Computed values

ruthenium(0001) [P6<sub>3</sub>/mmc]/trititanium aluminide (0001) [P6<sub>3</sub>/mmc] stack
functional: r2SCAN+rVV10
work of separation: 5.58 J/m²
shortest interatomic distance across the interface: 2.35 Å
contact potential across the interface: 0.710 eV

BaMg<sub>2</sub>Sb<sub>2</sub>(0001) [P-3m1]/barium stannate (100) [Pm-3m] stack
functional: r2SCAN+rVV10
work of separation: 1.96 J/m²
shortest interatomic distance across the interface: 2.02 Å
interfacial dipole shift: 0.240 eV

I4/mcm Ba3SiO5(001) on C2/c BiVO4(010)
functional: r2SCAN+rVV10
work of separation: 1.24 J/m²
shortest interatomic distance across the interface: 2.05 Å
interfacial dipole shift: -3.89 eV

tin(100)/zinc fluoride (110) (rutile type) interface
functional: r2SCAN+rVV10
remark: this method failed a lab check: a work of adhesion's change between two substrates
work of separation: 0.510 J/m²
work of adhesion (capped at twice the metal surface energy): 0.505 J/m²
equilibrium wetting angle θ<sub>eq</sub>: 98.6 deg